DFT results

We ran DFT-HSE06 on Ag$_3$Ru$_3$MoW (space group Amm2) (in the unit cell of WMoRu$_3$Ir$_3$) and found that its DOS within ~0.2 eV of E$_F$ is 0.399 states/eV per atom. When ordered BaTeSe$_{0.5}$S$_{0.5}$ (space group P1) ((001)-plane biaxial strain: -2.4%) is calculated with DFT-HSE06 (remark: without LO-TO splitting), the highest optical phonon frequency at Γ is 307 cm⁻¹. When AlGa$_2$P$_2$As (space group Imm2) is calculated with DFT-HSE06 (remark: doubtful: it includes the strain energy of another functional's geometry), the formation energy is -0.55 eV per atom. We ran DFT (LDA) on Te$_2$Se (space group P6$_3$mc) (uniaxial strain ∥ [1-100]: +3%) and found that its cell volume per atom is 28.2 Å³/atom. We ran DFT-PBEsol on Al$_2$TaHf$_3$C$_2$ (space group P3m1) and found that its single-crystal elastic constant C33 is 273.7 GPa, its single-crystal elastic constant C44 is 124.2 GPa, its Voigt-Reuss-Hill Poisson ratio ν$_{VRH}$ is 0.205, its polycrystalline longitudinal sound velocity is 5.457 km/s, its v$_t$ (polycrystal) is 3.326 km/s and its Θ$_D$ (elastic) is 437.4 K. We ran DFT-HSE06 on CoVO3 (space group Cmcm) and found that its net spin moment is 0.80 μ_B/atom. When ZnPb$_2$SSe$_2$ (space group P-3m1) is calculated with DFT (LDA), the DOS within ~0.2 eV of E$_F$ is 0.029 states/eV per atom. When AgZr6Sn (space group P-6m2) is calculated with DFT-HSE06 (remark: doubtful: it includes the strain energy of another functional's geometry), the formation energy is -0.15 eV per atom.